First-principles data

* Er2Ga4IrRh (Amm2): r2SCAN atomic volume 18 A^3/atom
* N2 bound to the Zn atom in the −1% strained MgO(001) surface: VASP (PBE-D3) E_b 0.0556 eV
* BaLiP (P-6m2): r2SCAN ρ_calc 3.81 g/cm3, energy relative to the most stable decomposition products 39 meV atom⁻¹, cohesive energy per atom 3.40 eV per atom
* CoSi2-contacted silicon with a type-B interface and 1/3 B occupancy of plane 1 at a doping level of 2×10²⁰/cm³: PBEsol work of separation W_sep 3.05 J/m^2, Fermi level depth in the slab's bands 0.017 eV
* Al3Np (Pm-3m): r2SCAN ρ_calc 6.80 g/cm3, energy relative to the most stable decomposition products 30 meV atom⁻¹, cohesive energy per atom 4.13 eV per atom, total density of states (TDOS) at E_F 0.48 per eV per atom [measured: density 6.817 g/cm³ (X-ray density)]
* Be4KLaN4 (P4/nbm): r2SCAN ρ_calc 3.57 g/cm3, energy relative to the most stable decomposition products -42 meV atom⁻¹, cohesive energy per atom 5.08 eV per atom
* B2CeOsRu2 (Cmmm): r2SCAN+rVV10 net spin moment 0.0 μB per atom
* wurtzite aluminum antimonide: HSE06 calculated bandgap energy 1.6 eV [measured: AlSb (zincblende, F-43m): band gap 1.58 eV (300 K)]
* (001)-oriented Cs2Ge2Pt3Si2 surface (I222): r2SCAN+rVV10 specific surface energy 0.5 J/m^2
* Li2O2Pd (Immm): r2SCAN calculated smallest direct band-gap energy E_g,dir 2.15 eV
* MoO6W (Pnma): r2SCAN net spin moment 0.0 μB per atom
* defect chalcopyrite ZnGa2S4 (I-4): r2SCAN+rVV10 net spin moment 0.0 μB per atom
* GaSe grown at 900 °C and anion share 0.8 with Cd and Te doping concentrations of 10^17.3 and 10^20.7 cm⁻³: HSE06 defect energies in mass-action equilibrium log10 of the hole concentration in cm⁻³ 15.94, base-10 logarithm of the compensating charge per cubic centimeter 15.46
* hexagonal rhodium monoboride: PBE net spin moment 0.0 μB per atom
* SrSiF6 (strontium hexafluorosilicate) (P42/mcm): r2SCAN ρ_calc 3.80 g/cm3, energy relative to the most stable decomposition products 31 meV atom⁻¹, cohesive energy per atom 5.25 eV per atom
* (0001)-oriented KNa3P4Th2 surface (P-3m1): r2SCAN+rVV10 specific surface energy 0.1 J/m^2